Computed values

the Cu2SnS3(010)/Cu2GeS3(010) interface was studied in r²SCAN+rVV10, where its work of interfacial separation equals 1.31 J/m2, its minimum distance across the interface d_min equals 2.25 Å and its interfacial dipole shift equals 0.123 eV.

the Cu(111)/hexagonal GaN(0001)A interface, fit 3 was studied in r²SCAN+rVV10 (remark: this method failed a lab check: work of separation), where its work of interfacial separation equals 2.48 J/m2.

P63mc AlN(10-10) on Pnnm OsSb2(110), fit 3 was studied in r²SCAN+rVV10, where its work of interfacial separation equals 1.02 J/m2, its minimum distance across the interface d_min equals 2.19 Å and its interfacial dipole shift equals -0.0393 eV.

Within r²SCAN+rVV10, Fm-3m LiBr(100) on Fm-3m Li2O(111) is found to have a work of interfacial separation of 0.236 J/m2, a minimum distance across the interface d_min of 2.95 Å and an interfacial dipole shift of 0.468 eV.

Within r²SCAN+rVV10, the Au(110)/cubic ZrO2(110) interface (remark: this method failed a lab check: work of separation) is found to have a work of interfacial separation of 1.03 J/m2.

Within r²SCAN+rVV10, the CaF2(110)/GdGaO3(001) interface is found to have a work of interfacial separation of 1.29 J/m2, a minimum distance across the interface d_min of 2.23 Å and an interfacial dipole shift of -1.55 eV.

the InGaO3(11-20)/Zn2SnO4(001) [spinel (100)] interface was studied in r²SCAN+rVV10, where its work of interfacial separation equals 1.86 J/m2, its minimum distance across the interface d_min equals 2.01 Å and its interfacial dipole shift equals -0.330 eV.

the SrMg(110)/SrF2(111) interface, fit 4 was studied in r²SCAN+rVV10 (remark: this method failed a lab check: work of separation), where its work of interfacial separation equals 0.416 J/m2.

Within r²SCAN+rVV10, R-3c GaBO3(10-14) on Pbam PbZrO3(100) is found to have a work of interfacial separation of 0.815 J/m2, a minimum distance across the interface d_min of 1.94 Å and an interfacial dipole shift of 0.792 eV.

Fm-3m Na2O(111) on R-3m Th3N4(0001) was studied in r²SCAN+rVV10, where its work of interfacial separation equals 0.987 J/m2, its minimum distance across the interface d_min equals 2.74 Å and its interfacial dipole shift equals -2.65 eV.

the MgF2(110)/KMgF3(100) interface was studied in r²SCAN+rVV10, where its work of interfacial separation equals 0.799 J/m2, its minimum distance across the interface d_min equals 1.91 Å and its interfacial dipole shift equals 1.61 eV.

the LaOBr(001)/rhombohedral InSe(0001) interface was studied in r²SCAN+rVV10, where its work of interfacial separation equals 0.182 J/m2, its minimum distance across the interface d_min equals 3.58 Å and its interfacial dipole shift equals -0.0105 eV.

P42/mnm MgF2(110) on R-3 In6WO12(12-3-1) was studied in r²SCAN+rVV10, where its work of interfacial separation equals 0.934 J/m2, its minimum distance across the interface d_min equals 1.97 Å and its interfacial dipole shift equals 0.304 eV.

P63/mcm Ti5Si3(10-10) on R-3c Al2O3(01-12) was studied in r²SCAN+rVV10 (remark: this method failed a lab check: work of separation), where its work of interfacial separation equals 2.22 J/m2.

the TiSi(110)/Zn2SnO4(100) [spinel (110)] interface was studied in r²SCAN+rVV10 (remark: this method failed a lab check: work of separation), where its work of interfacial separation equals 2.33 J/m2.

the SrBi2O4(100)/Ba2SnO4(001) interface was studied in r²SCAN+rVV10, where its work of interfacial separation equals 0.363 J/m2, its minimum distance across the interface d_min equals 3.14 Å and its interfacial dipole shift equals -0.0243 eV.

Within r²SCAN+rVV10, the AuSn(0001)/hexagonal Si3N4(10-10) interface (remark: this method failed a lab check: work of separation) is found to have a work of interfacial separation of 1.82 J/m2.

Fd-3m NdPt2(100) on Fm-3m CaO(100) was studied in r²SCAN+rVV10 (remark: this method failed a lab check: work of separation), where its work of interfacial separation equals 1.05 J/m2.

the KCl(100)/Ca4As2O(001) interface, fit 2 was studied in r²SCAN+rVV10, where its work of interfacial separation equals 0.535 J/m2, its minimum distance across the interface d_min equals 2.78 Å and its interfacial dipole shift equals -1.19 eV.

Within r²SCAN+rVV10, the AgI(110)/MgSe2(110) interface, fit 2 is found to have a work of interfacial separation of 0.795 J/m2, a minimum distance across the interface d_min of 2.62 Å and an interfacial dipole shift of 0.301 eV.

Within r²SCAN+rVV10, the SnO2(100)/AlN(10-10) interface is found to have a work of interfacial separation of 2.76 J/m2, a minimum distance across the interface d_min of 1.82 Å and an interfacial dipole shift of 2.12 eV.

the interface between W(110) and V2C(110) was studied in r²SCAN+rVV10, where its work of separation (WoS) equals 4.76 J/m2, its work of adhesion (capped at twice the metal surface energy) equals 4.76 J/m2, its Young's contact angle equals 77.5 ° and its interfacial distance equals 1.88 Å.

Within r²SCAN+rVV10, P21/m ZrS3(001) on Fd-3m Y2Ti2O7(110) is found to have a work of interfacial separation of 0.343 J/m2, a minimum distance across the interface d_min of 2.86 Å and an interfacial dipole shift of -0.364 eV.

Within r²SCAN+rVV10, Cmcm BaPd(010) on Fm-3m La(110), fit 4 is found to have a work of interfacial separation of 1.04 J/m2, a minimum distance across the interface d_min of 2.90 Å and a contact potential of -0.811 eV.